* single hafnium adatom at a close-packed step of Ni(100): RPBE (remark: the adatom is metastable, as it's lower once it enters or rearranges the surface) distance to the nearest Ni atom (at the step's foot) 2.46 Å, Bader charge (at the step's foot) 1.23 e, magnitude of its Hirshfeld spin moment (at the step's foot) 0.24 μB